Simulation summary

r²SCAN+U run on Ni2TiO4 (100) surface (space group Fd-3m, No. 227) finished: E_vac − E_VBM = 6.89 eV
r²SCAN run on half-Heusler LiZnP (110) surface finished: E_vac − E_VBM = 4.17 eV
r²SCAN run on AgScS2 (space group C2), (10-1) surface finished: E_vac − E_VBM = 5.54 eV
r²SCAN run on NaAlGe3O8 (10-14) surface (space group R-3m, No. 166) finished: E_vac − E_VBM = 6.38 eV
r²SCAN+rVV10 run on KTlBr4 (001) surface (space group Pnma, No. 62) finished: E_vac − E_VBM = 7.27 eV
r²SCAN run on cubic PbTiO3 (100) surface (space group Pm-3m, No. 221) finished: E_vac − E_VBM = 5.62 eV [measured: PbTiO3 (P4mm): ionisation energy 6.9 eV (valence band maximum relative to vacuum)]
r²SCAN run on Fr2CsAu3Bi2 (0001) surface (space group R-3m, No. 166) finished: E_vac − E_VBM = 2.44 eV
r²SCAN+rVV10 run on C21N (space group P-1), (001) surface finished: E_vac − E_VBM = 3.70 eV
r²SCAN run on Mg3Mn2Ge2Te7 (space group P3m1), (11-20) surface finished: E_vac − E_VBM = 5.11 eV
r²SCAN+rVV10 run on As2O3 (001) surface (space group P-421c, No. 114) finished: E_vac − E_VBM = 6.41 eV
r²SCAN run on BaTiS3 (011) surface (space group Pnma, No. 62) finished: E_vac − E_VBM = 4.52 eV
r²SCAN+rVV10 run on CsInO2 (space group I-42d), (101) surface finished: E_vac − E_VBM = 3.56 eV
r²SCAN run on Cs2SnGeCl6 (111) surface (space group Fm-3m, No. 225) finished: E_vac − E_VBM = 4.64 eV
r²SCAN run on cristobalite-like BPO4 (100) surface finished: E_vac − E_VBM = 9.24 eV
r²SCAN+rVV10 run on Rb2Sr2Au3Bi (space group R-3m), (0001) surface finished: E_vac − E_VBM = 2.23 eV
r²SCAN run on SiI2 (11-20) surface (space group R-3, No. 148) finished: E_vac − E_VBM = 6.26 eV
r²SCAN+rVV10 run on Be2C (space group Fm-3m), (111) surface finished: E_vac − E_VBM = 3.54 eV
r²SCAN run on CaMnBeP2 (11-1) surface (space group P21/m, No. 11) finished: E_vac − E_VBM = 3.81 eV
r²SCAN run on FePTe (100) surface (space group P21/c, No. 14), treated as non-magnetic finished: E_vac − E_VBM = 5.07 eV
r²SCAN run on Be3SiS5 (10-10) surface (space group P63mc, No. 186) finished: E_vac − E_VBM = 6.37 eV
r²SCAN+rVV10 run on BeVS3 (010) surface (space group C2221, No. 20) finished: E_vac − E_VBM = 6.17 eV
r²SCAN run on ZnBe3O4 (102) surface (space group I-42m, No. 121) finished: E_vac − E_VBM = 6.72 eV
r²SCAN run on Zn2Ga2Al2As4SeS (11-20) surface (space group P3m1, No. 156) finished: E_vac − E_VBM = 5.62 eV
r²SCAN run on CaHf2O5 (010) surface (space group P21/c, No. 14) finished: E_vac − E_VBM = 6.83 eV
r²SCAN run on cubic GaAs (110) surface finished: E_vac − E_VBM = 5.15 eV [measured: ionisation energy 5.56 eV ((110) face)]
r²SCAN run on LiAlSe2 (110) surface (space group I-42d, No. 122) finished: E_vac − E_VBM = 6.35 eV
r²SCAN run on orthorhombic BaSi2 (001) surface finished: E_vac − E_VBM = 3.27 eV
r²SCAN run on Sr2ReO4 (001) surface (space group P4/n, No. 85) finished: E_vac − E_VBM = 3.97 eV
r²SCAN run on Al2Ge2O7 (-121) surface (space group P-1, No. 2) finished: E_vac − E_VBM = 7.84 eV
r²SCAN run on RbK2P (space group Fm-3m), (111) surface finished: E_vac − E_VBM = 1.81 eV
r²SCAN run on AuGaSe2 (001) surface (space group C2, No. 5) finished: E_vac − E_VBM = 5.94 eV
r²SCAN run on InVO4 (011) surface (space group Cmcm, No. 63) finished: E_vac − E_VBM = 7.91 eV